Computed values

LiCaInF6 (P-31c) | MACE-MPA-0 (machine-learned potential) | volume 14.0 Å³/atom